DFT results

reaction Rh(C2H5)(CO)2* + H* → Rh(CO)2* + C2H6* on the Al/Rh-terminated RhAl(110) surface / RPBE//rev-vdW-DF2 (remark: this method puts whole depositions too far uphill) / reaction energy at infinite separation of the adsorbed species: -0.79 eV
one W atom on free-standing graphene with a four-atom hole (one C and its three neighbours) / HSE06+rVV10 on r2SCAN+rVV10 geometries (remark: the same calculation in r2SCAN+rVV10 missed its lab check) / E_ads at the most favorable site, referenced to the isolated atom, positive for binding: 6.69 eV / energy of the lowest-energy site referenced to the adatom on the pristine sheet: -6.14 eV
the gas-phase dissociation TaF5(NHMe2) → TaF5 + HNMe2 / B2GP-PLYP-D3(BJ)//ωB97X-D3(BJ) (remark: not checked against measurements) / BDE at 0 K: 1.60 eV
aqueous species Ni(C2H3O2)(H2O)5⁺, octahedral, triplet, ligand bound by 1 carboxyl O; ligand, in any protonation state: acetate / ωB97M-V/SMD//B3LYP-D4 with no outer waters / Wiberg bond index between Ni and the carboxyl O of the ligand: 0.21 / smallest Ni–O(water) Wiberg bond index (WBI): 0.15 / max Wiberg BO for Ni–aqua bonds: 0.16
cubic gallium phosphide, Co_Ga, defect conc. 1E20/cm3, q = -1, 3 unpaired e⁻, excl. free-carrier scattering / HSE06 (partly with r2SCAN force constants) + T-matrix and Boltzmann transport (remark: the same calculation in r2SCAN missed its lab check on dopants that give free carriers; leaves out scattering by the defect's spin or reorientation; the change in the bonds probably reaches beyond the atoms calculated) / average defect scattering rate of 0.5 THz phonons from mass contrast alone: 0.00021 ns⁻¹ / average defect scattering rate of 1 THz phonons from mass contrast alone: 0.0038 ns⁻¹ / average defect scattering rate of 1.5 THz phonons from mass contrast alone: 0.023 ns⁻¹ / average defect scattering rate of 2 THz phonons from mass contrast alone: 0.10 ns⁻¹ / average defect scattering rate of 3 THz phonons from mass contrast alone: 1.6 ns⁻¹
8-formula-unit anatase TiO2 cell containing 1 Sr_Ti and 2 F_O, most stable arrangement identified, cell fully relaxed at 0 GPa / DFT-PBEsol (remark: the same calculation in r2SCAN+rVV10 missed its lab check; these methods wrongly put other TiO2 phases below rutile) / relative energy (rutile = 0): -127.4 meV per formula unit
shorted KNbO3-based FeCAP (P4mm phase, (001) orientation) with Al(001) electrodes, 16 cation planes thick, ending in NbO2 below and KO above, fcc Al strained to fit the film, abrupt single-domain model, at the top electrode / PBEsol on r2SCAN+rVV10 geometries (remark: the same calculation in r2SCAN+rVV10 missed its lab check; an electrode reconstructed; sensitive to the k-mesh; carriers spilled into the film in r2SCAN+rVV10, so barriers and fields reflect a pinned band edge, not the interface; includes any change in the interface's bonding) / change in electron barrier height on polarisation reversal (pointing away from the electrode minus towards it): 0.25 eV
amorphous hydrogenated carbon (a-C:H) containing 36 at.% hydrogen (C96H54 model), one Ne atom, lowest-energy site in one cell, centered 2.38 Å from the nearest atom of the pristine glass, shortest contact Ne–H 2.43 Å / r2SCAN on r2SCAN+rVV10 geometries (remark: not checked against measurements; the glass is a bond-switching model) / solution energy (relative to the free gas, negative if bound): 0.03 eV
In-doped 3C-SiC (F-43m) with 3.12% of the C sites substituted (1.5×10²¹ cm⁻³), neutral dopants on a regular lattice, r2SCAN cell of the dopant-free crystal, SOC off / LAK on r2SCAN geometries (remark: not checked against measurements) / computed mean energy of the minority-spin In p level in the gap (above the valence band edge): 1.94 eV / computed bottom of the minority-spin In p level in the gap (above the valence band edge): 1.59 eV / computed top of the minority-spin In p level in the gap (above the valence band edge): 2.23 eV / filling of the minority-spin In p level in the gap: 66 % / share on In of the minority-spin In p level in the gap: 31 %
clean h-La2O3(0001) surface, surface O atom (bonded to H and 3 La; 0.4 Å above the adsorbate-free surface's top heavy atom) beside reacted acetic acid (split into C2H3O2 (on La) and H (on O)), at a coverage of 0.83/nm² / r2SCAN+rVV10 (remark: other products may be lower) / bond distance R(O–H): 0.96 Å / length of the shortest oxygen–lanthanum bond: 2.52 Å / largest bond length d(O–La): 2.59 Å
ZnO:In with compensating cation vacancies, layered hexagonal with the layers fixed flat, cation-site fractions 4.17% In and 2.08% vacant, stress-free, Zn45In2O48 SQS supercell, one configuration / r2SCAN+rVV10 (remark: the same calculation in HSE06 missed its lab check) / computed bandgap energy (counting any defect levels): 1.2 eV
gaseous AlCl3(py), name: trichloro(pyridine)aluminium / ωB97X-D3(BJ) / Al–Cl distance (center to ligand): 2.114 Å / internuclear separation R(Al–N): 1.980 Å / minimum Cl-Al-Cl angle: 114 ° / largest ∠Cl–Al–Cl: 116 ° / narrowest Cl–Al–N angle: 102 ° / maximum bond angle θ(Cl-Al-N): 104 °
SiH3N(CH3)2 adsorbed on the Mo(111) surface / r2SCAN+rVV10//rev-vdW-DF2 (remark: the same calculation in rev-vdW-DF2 missed its lab check on binding energies; some starts fell apart, so it may be short-lived) / harmonic ΔG_ads at 200 °C, 10 Pa: -1.25 eV / harmonic ΔG_ads at 300 °C, 10 Pa: -0.96 eV / harmonic ΔG_ads at 400 °C, 10 Pa: -0.69 eV
substrate-free HfO2 film with a thickness of 5 cation layers, cut parallel to the (111) plane of the polar Pca21 crystal, Ps along c, 2 × (F⁻ adsorbed on the + face, F replacing O on the − face) per cell of area 45 Å² / r2SCAN+rVV10 (remark: not checked against measurements) / mean M–(μ_2-F) bond distance on the face with positive bound charge: 2.15 Å / average Bader charge of F_2c on the P+ surface: -0.78 e / mean M–(μ_3-O) bond distance on the face with positive bound charge: 2.15 Å / average Bader charge of O_3c on the P+ surface: -1.32 e / mean M–(μ_4-O) bond distance on the face with positive bound charge: 2.17 Å / average Bader charge of O_4c on the P+ surface: -1.33 e
aqueous reaction in which ethaneperoxoic acid oxidizes Si(OH)F2-H at its Si–H bond, alternative path (not the lowest found) via multi-step oxidation, 3 extra explicit waters, 1 M etchant / ωB97M-V/C-PCM//B3LYP-D4 (remark: this method missed its lab check; probably too high, as this functional overestimates saddles with a long O-O bond) / largest free energy barrier at 25 °C measured from the reactants or any preceding minimum: 92.9 kJ/mol
monoclinic HfO2, space group P21/c, doped with manganese (9.38% of cation sites) and containing 4.69% compensating oxygen vacancies, stress-free, Hf29Mn3O61 SQS supercell, one configuration / r2SCAN+rVV10 / beta angle of the monoclinic unit cell: 99.1 ° / V per cation: 34.25 Å³ / total spin magnetic moment per cell, from a ferromagnetic starting configuration: 15 μ_B
fluorite-type cobalt disilicide, V_Co-mediated Nb_Co diffusion, path: the lowest for long-range travel / RPBE (remark: a rival form or path lies close; not checked against measurements) / migration volume ΔVm = ∂Em/∂P: 5.9 Å³ / minimum ∂Em/∂ε_biax over orientations, (001) plane, tensile strain positive: -202 meV/% / rate of change of the diffusion barrier with equibiaxial tensile strain in the (001) plane, highest value over orientations: 114 meV/% / lower limit over orientations of the slope of hopping barrier versus tensile strain, uniaxial loading along [100]: -114 meV/% / maximum strain derivative of the migration barrier over orientations, uniaxial stress along [100] (tensile strain positive): 81 meV/%
BH2OC(CH3)(CHC(CH3)(O)) adsorbed on Ni(111) / RPBE//rev-vdW-DF2 (remark: the same calculation in rev-vdW-DF2 missed its lab check) / surface binding energy of the adsorbate, Eb (negative if bound): 0.74 eV / formation energy relative to BH3(g), H2O(g), CH4(g) and H2(g): 5.38 eV
gaseous MoO(N(CH3)2)Cl2 / ωB97M-V//ωB97X-D3(BJ) / spin multiplicity M of the ground electronic state: 2
molybdenum disilicide [I4/mmm, no. 139], vacant molybdenum site at a stacking fault lying in the (110) plane, fault vector 1/4[1-11] / DFT (r2SCAN) (remark: not checked against measurements) / segregation energy at the site closest to the fault plane (negative = bound): 0.317 eV / minimum segregation energy among sites near the fault, negative if attractive: -0.330 eV
a-InGaZnO4 cooled at a rate of 270 × 10¹² K/s, Ga atom (bonded to 4 O at 1.87 to 1.93 Å), quenched structure 8, no defects / DFT (r2SCAN) (remark: such values missed their lab check; a learned potential made the glass) / ⁷¹Ga quadrupolar coupling constant C_Q: -23.8 MHz / EFG tensor asymmetry: 0.38
otherwise clean Si(001)-2×1, with one C atom just under the site, reaction GeH3* → GeH2* + H* (decomposition of an adsorbed fragment; the group's H moves to a surface Si atom that is three or more bonds from its site, and its Ge atom bonds to a surface Si atom that is two bonds from its site) at the two atoms of one dimer (Si-GeH3 and Si-H), 2.36 nm² cell / r2SCAN+rVV10 (remark: other bonds change too) / d(H–Si) at the TS (bond formed): 2.01 Å / d(Ge–Si) at the TS (bond formed): 2.69 Å / TS bond length of the Ge–H bond that is cleaved: 1.99 Å / lower bound on the magnitude of the imaginary frequency at the transition state: 899 1/cm
hexagonal SiC (4H, P6₃mc) with 1.3×10²¹ Ge atoms/cm³ occupying 2.78% of the Si positions, periodically repeated neutral dopants, h site coordinated by 4 C, r2SCAN lattice constants of the pristine host, site symmetry 3m, no SOC / TASK on r2SCAN geometries (remark: not checked against measurements; another form is close in energy, and other methods may prefer it) / CB group velocity divided by that of the pristine host, corrected for supercell folding and taken at the level one electron per impurity atom would reach: 0.99 / Bloch spectral weight of the unfolded CB where EF would lie if each dopant donated one electron: 99 % / Ge contribution to the conduction band at the energy reached by filling it with one electron per dopant: 1.6 % / pre-doping CB weight on the replaced atom at EF for 1 e⁻ per dopant: 1.9 %
Al(NMe2)3 adsorbed on bare Rh(111), coverage 1.01 per nm², intact / r2SCAN+rVV10 / deformation energy of the substrate: 0.44 eV / ΔE_def of the adsorbate: 1.50 eV / E_int between the deformed adsorbate and surface: -5.75 eV / non-local van der Waals contribution to the adsorption energy: -1.24 eV